Calculated properties

first activated complex in the wet oxidation of the Ge-Si bond of SiGe cluster Ge(OH)F2-SiH3 by HO2⁻ in aqueous solution, 3 further explicit waters, etchant at 1 mol/L, multistep oxidation; at this point: Ge-O forms and 2 H transfers; ωB97M-V/SMD//B3LYP-D4; Ge-Si Wiberg bond order (bond to the leaving group) 0.90; IAO partial charge of the central Ge 1.40 e; q_IAO(leaving Si) 0.44 e; forming-bond Ge–O Wiberg index 0.08
nitrided SiO2 film on the polar 4H-SiC surfaces, interstitial H (charge -1; 1.5 Å into the amorphous SiO2 from the interface at the Si face (0001) of 4H-SiC; nearest its centre are H at 0.0 Å, C at 1.1 Å and H at 1.7 Å) in a stack; PBEsol on HSE06 geometries (remark: atoms' shifts narrowly missed their lab check; one small model of the interface; includes a wider rearrangement of the stack; atoms move off their sites); defect-induced C 1s BE shift in the initial-state approximation (one atom, 1.1 Å from the defect center) -1.42 eV; average initial-state Si 2p BE shift due to the defect for 2 atoms 2.5 Å from its center -0.46 eV; defect-induced O 1s BE shift in the initial-state approximation (one atom, 2.5 Å from the defect center) -0.50 eV; defect-induced Si 2p BE shift in the initial-state approximation (one atom, 2.7 Å from the defect center) -1.81 eV; defect-induced C 1s BE shift in the initial-state approximation (one atom, 2.8 Å from the defect center) 0.69 eV; defect-induced Si 2p BE shift in the initial-state approximation (one atom, 3.0 Å from the defect center) -0.27 eV